DFT results

| formula | space group | case | functional | remark | surface energy [J m⁻²] |
|---|---|---|---|---|---|
| TlIn | R-3m | (11-20) surface, 8.7 Å film | PET-OMat-S (machine-learned potential) | - | 0.29 |
| AlGaPAs | Pmc21 | (010) surface, 20.4 Å film | PBEsol+D3 | doubtful: it includes the strain energy of another functional's geometry | 0.79 |